Calculated properties

At the PBE level, Cs3BrI2 (space group P4/mmm) shows a heat of formation of -1.71 eV atom⁻¹.
According to PET-OMat-S+D3(BJ) (machine-learned potential), Al2InN4Sc (space group P4/mmm) has a heat of formation of -0.97 eV atom⁻¹.
At the SevenNet-0+D3(BJ) (machine-learned potential) level, Ca2HfO6Sn (space group C2/m) shows a heat of formation of -2.96 eV atom⁻¹.
According to PBEsol, Zn4SSe2Te (space group Pm) has a heat of formation of -0.61 eV atom⁻¹.
According to PBE+U, TmGd2Ag3Ga8 (space group Immm) has a heat of formation of -0.43 eV atom⁻¹.
At the r²SCAN+rVV10 level, CdHgTe2 (space group P63mc) (remark: doubtful: it includes the strain energy of another functional's geometry) shows a heat of formation of -0.32 eV atom⁻¹.
At the r2SCAN level, a two-dimensional crystal of GeSb2Se2Te2 (remark: doubtful: it includes the strain energy of another functional's geometry) shows a heat of formation of -0.14 eV atom⁻¹.
At the PBEsol level, AlCo6InN2 (space group P4/mmm) shows a heat of formation of -0.27 eV atom⁻¹.